Calculated properties

* InBi₂S₄Cl [C2/m, no. 12]: r2SCAN mean Bi–neighbor distance (3 nearest neighbors) 2.684 angstrom
* BiSb₃S₄Te₂ [Pm, no. 6]: rVV10 mean Bi–neighbor distance (3 nearest neighbors) 2.918 angstrom, mean Sb–neighbor distance (3 nearest neighbors) 2.710 angstrom